At the HSE06 hybrid DFT level, TlAlPAs [Cm, monoclinic] shows a mean distance from the Tl site to its 4 nearest neighbours of 2.632 Å.